{"formula": "Al3Sc", "sg": "Pm-3m", "case": "free-standing 1.88 nm thick (110) film, 13 atomic layers, both faces Al-terminated, 300 K, current along [001]", "xc": "PBEsol on rescaled r²SCAN geometries", "remark": "not checked against measurements", "ballistic conductance per unit width [G₀/nm]": 12.3, "area-normalized ballistic conductance [×10¹⁵ S/m²]": 0.509, "area-normalized ballistic conductance relative to bulk": 0.870, "CRTA conductivity divided by the bulk value at identical τ": 0.586}
{"formula": "NbAs", "sg": "I41md", "case": "free-standing 1.18 nm thick (001) film, 8 atomic layers, unlike faces with the top one Nb-terminated, 300 K, current along the less conductive in-plane <100> axis", "xc": "DFT-r2SCAN", "remark": "not checked against measurements; magnetic here, unlike the bulk, perhaps spuriously", "width-normalized ballistic conductance at ΔEF = -0.2 eV [G₀/nm]": 4.78, "width-normalized ballistic conductance at ΔEF = -0.1 eV [G₀/nm]": 4.29, "width-normalized ballistic conductance at ΔEF = +0.1 eV [G₀/nm]": 3.50, "width-normalized ballistic conductance at ΔEF = +0.2 eV [G₀/nm]": 3.62}